Simulation summary

According to DD-PBE0, the Cl_O defect in amorphous InGaZnO4 (O site with d(O–Ga) = 1.82 Å and d(O–In) = 2.10, 2.11 Å in the defect-free cell) (remark: a learned potential made the glass; not checked against measurements; one site in one model) has a Fermi level, counted upwards from the conduction band minimum, at which the ion takes two electrons and parts into a neutral O vacancy and a distant ion (charge +1) of 0.37 eV.
According to HSE06, chlorine substituting for oxygen in amorphous indium gallium zinc oxide (In:Ga:Zn = 3:1:1) (at an O position whose bonds to In were 2.10, 2.18, 2.23 and 2.40 Å long before the defect was created) (remark: a learned potential made the glass; not checked against measurements; one site in one model; includes a lasting rearrangement of the glass) has a Fermi level, counted upwards from the conduction band minimum, at which the ion takes two electrons and parts into a neutral O vacancy and a distant ion (charge +1) of 1.42 eV.
According to DD-PBE0, the F_O defect in amorphous Ga2O3 (at an O position whose bonds to Ga were 1.86, 1.94, 2.05 and 2.08 Å long before the defect was created) (remark: a learned potential made the glass; not checked against measurements; one site in one model; a lower form of another sort isn't counted) has a Fermi level, counted upwards from the conduction band minimum, at which the ion takes two electrons and parts into a neutral O vacancy and a distant ion (charge +1) of -0.95 eV.
According to DD-PBE0, chlorine substituting for oxygen in amorphous indium gallium zinc oxide (In:Ga:Zn = 5:1:6) (avg. over sites) (remark: a learned potential made the glass; not checked against measurements; some of the neutral vacancies are shallow in r2SCAN, and may ionise in a larger cell) has a Fermi level, counted upwards from the conduction band minimum, at which the ion takes two electrons and parts into a neutral O vacancy and a distant ion (charge +1) of 0.30 eV.
According to DD-PBE0, chlorine substituting for oxygen in amorphous indium gallium zinc oxide (In:Ga:Zn = 1:1:4) (O site originally coordinated by two Ga at 1.85 and 1.85 Å and one Zn at 1.92 Å) (remark: a learned potential made the glass; not checked against measurements; one site in one model) has a Fermi level, counted upwards from the conduction band minimum, at which the ion takes two electrons and parts into a neutral O vacancy and a distant ion (charge +1) of -0.22 eV.